With rev-vdW-DF2, we obtain for cyclo[CH(SiH3)CHCHCHCH] adsorbed on Si/Ti-terminated C54-TiSi2(131) (axes a < b < c) a shortest bond from adsorbate Si to surface Ti of 2.62 Å, a shortest bond from adsorbate H to surface Ti of 1.83 Å, a shortest bond from adsorbate C to surface Ti of 2.24 Å, a shortest bond from adsorbate C to surface Si of 1.93 Å, a longest Si-H bond length within the adsorbate of 1.69 Å and a Si-C bond length within the adsorbate of 1.94 Å.